monoclinic ZrO2 [P21/c], N on O's site next to Nb on Zr's site, charge -1, spin 1/2, on the O site with 4 Zr at a mean 2.21 Å, about C1 symmetry, nucleus: Nb with 6 O at 2.03 to 2.28 Å and 1 N at 2.04 Å, part of the defect and with the most spin by DD-PBE0 on HSE06 geometries (remark: not checked against measurements) -> quadrupole coupling eQVzz/h of ⁹³Nb 88.2 MHz